an isolated pair of neutral Si and Ba atoms, lowest electronic state found, head-on collision, by centre-of-mass energy | scalar-relativistic LDA (remark: not checked against measurements) | minimum interatomic separation R_min in a collision at 1 eV 1.980 Å | minimum interatomic separation R_min in a collision at 3 eV 1.866 Å | minimum interatomic separation R_min in a collision at 10 eV 1.659 Å | minimum interatomic separation R_min in a collision at 30 eV 1.416 Å | minimum interatomic separation R_min in a collision at 100 eV 1.111 Å | minimum interatomic separation R_min in a collision at 300 eV 0.812 Å
the aqueous cleavage of the Si-N bond of SiF3-N(SiH3)2 (a cluster model of silicon nitride) by F⁻, 3 further explicit waters, etchant at 1 mol/L, associative path | ωB97M-V/SMD//B3LYP-D4 (remark: this method missed its lab check; no saddle was found, so a constrained structure stands in for it) | electronic energy ΔE of the first TS (formation of the silicon-fluorine bond) with the isolated reactants as zero -29.4 kJ mol⁻¹